Simulation summary

Q: What does PBEsol on r²SCAN geometries give for one impact of a neutral 15 eV He atom on clean (100)-oriented tungsten surface (normal incidence, impact parameters 1.46 Å and 1.59 Å to two topmost W atoms, T = 0 K) (remark: not checked against measurements; one trajectory, not a mean; too near zero to tell its sign)?
A: The residual energy change ΔE (relaxed slab and departed species at rest minus unperturbed slab and free projectile) is -0.12 eV.

Q: What does DD-PBE0 on HSE06 geometries give for Hf on Zr's site next to La on Zr's site in monoclinic ZrO2 (space group P21/c) (charge 0, spin 1/2, about C1 symmetry, nucleus: Zr with 7 O at 2.03 to 2.33 Å, 3.9 Å from the atom with the most spin) (remark: a lower, rearranged state exists; the isotropic part is numerically unsure by about 3 MHz; the isotropic part lacks core polarization)?
A: The isotropic hyperfine parameter a for zirconium-91 is -4.67 MHz.

Task: estimate the ωB97M-V/SMD//B3LYP-D4 result for ScF₂(H₂O)–OSc(OH)₂(H₂O) + H₃O⁺(aq) (Sc–O acid hydrolysis, Sc₂O₃ cluster model) (1 M etchant, +3 explicit H2O, hydrolytic cleavage) (remark: this method missed its lab check; the metal has fewer neighbors than in many solids, so may react far more easily than its film; the metal may hold too few waters; ωB97M-V's barriers on metals are below measured ones; forms with a further bridge, which can be much lower, were left out).
Answer: Δ‡G at 25 °C (greatest increase from the reactants or any preceding local minimum) 50.4 kJ mol⁻¹ and common logarithm of the transition-state theory (TST) rate per bond per second in 1 molar etchant at 25 °C 4.0

Q: What does r2SCAN give for an H atom (of a hydroxyl; nearest O at 0.977 and 1.90 Å; its O has Ga at 1.92 Å (which has 4 O), Ga at 1.98 Å (4 O)) at interstitial H (charge +1; as a hydroxyl; nearest metals Ga at 2.4 Å, Ga at 2.5 Å, Ga at 2.5 Å, Ga at 2.6 Å and In at 3.2 Å) in In-Ga-O in the amorphous phase (In:Ga at. ratio 1:1) (remark: such values missed their lab check, which had only other elements; a learned potential made the glass)?
A: The electric quadrupole coupling constant C_Q of the ²H nucleus is 0.256 MHz and the asymmetry parameter η of the electric field gradient tensor is 0.07.

Task: estimate the HSE06 on r²SCAN geometries result for a Zn atom (neighbours O at 1.99, 2.03, 2.03 and 2.05 Å; H at 2.02 Å; nearest metal Zn at 2.87 Å; 2.02 Å from the defect) at an O vacancy holding one H (charge 0; as H on metal; the missing O was bonded to 1 In, 1 Ga and 2 Zn; nearest metals In at 1.6 Å, Zn at 2.3 Å, Zn at 2.4 Å, Ga at 2.4 Å and Ga at 3.5 Å) in amorphous 1:1:2 indium-gallium-zinc oxide (remark: a learned potential made the glass; this form is never the stable one in HSE06).
Answer: s-orbital spin population in the atom's PAW sphere 0.004 electrons, n_p↑ − n_p↓ within the atomic PAW sphere 0.004 electrons and d-orbital spin population in the atom's PAW sphere 0.005 electrons

Task: estimate the LAK on r²SCAN geometries result for an O atom (bonded to 1 Ga and 3 Zn; 3.18 Å from the defect) at an O vacancy with one H 3.9 Å away (charge -1; as H on metal; the missing O was bonded to 4 Zn; the metals nearest to the vacant site are Zn at 1.6 Å, Zn at 1.8 Å, Zn at 1.9 Å, Zn at 2.1 Å and Zn at 2.9 Å) in Ga-Zn-O in the amorphous phase (Ga:Zn at. ratio 1:2) (remark: such values missed their lab check; a learned potential made the glass; it may ionize in a larger cell; metals trap two of the electrons, and in HSE06 such forms are almost never as stable as charge +1; the sign means little, as η is near 1).
Answer: C_Q (e²qQ/h) of ¹⁷O 3.01 MHz

Task: estimate the HSE06-D3(BJ)//r²SCAN+rVV10 result for the reaction O-Zr(NEtMe)3* + NH2 → O-Zr(NEtMe)2(NMeCHMe)* + NH3 (hydrogen abstraction by a radical; following O-H* + Zr(NEtMe)4 → O-Zr(NEtMe)3* + HNEtMe; the grafted Zr is bonded to one O and one OH of the surface) on α-cristobalite SiO2(101) with 4.9 single silanols per nm² (1.63 nm² cell) (remark: not checked against measurements).
Answer: net energy change from isolated reactants to isolated products -0.80 eV, final-state energy with the by-product desorbed, referenced to the isolated reactants (best site found) -0.96 eV, energy change on going from infinitely separated reactants to surface-bound products, before any desorb -1.00 eV and ΔE for desorption of the volatile product 0.20 eV

Task: estimate the r²SCAN+rVV10 on rev-vdW-DF2 geometries result for an ordered monolayer of the carboxylic acid C13H26O2 (R-COOH → RCOO* + ½ H2, R = dodecyl) on bare WC(0001), ending in W (5.47 molecules per nm², 2 per cell) (remark: not checked against measurements; a carboxylate has bent over, and binds through its carbon too).
Answer: SAM formation energy per molecule vs the unfunctionalized surface and gas-phase precursor (negative if exothermic) -3.14 eV